Simulation summary

hydrogenated amorphous silicon carbonitride (a-SiCN:H, 21 at.% H, Si₄₆N₃₂C₂₆H₂₈ cell), reaction Si-H + HBr → Si-Br + H2 of one molecule with one Si-H bond, at one 1.49 Å bond picked for a low transition state, with the attacked Si bonded to H at 1.49, N at 1.81, C at 1.94 and C at 2.13 Å, and the leaving H to 1 Si / transition-state theory on r2SCAN+rVV10 (remark: not checked against measurements; the glass is a bond-switching model; the highest of 2 saddles; no tunnelling or back reaction) / log10 of the prefactor in s⁻¹ (including the zero-point term, 25 °C) 13.0 / log10 of the prefactor in s⁻¹ (including the zero-point term, 400 °C) 13.1 / log10 of the prefactor in s⁻¹ (including the zero-point term, 900 °C) 13.2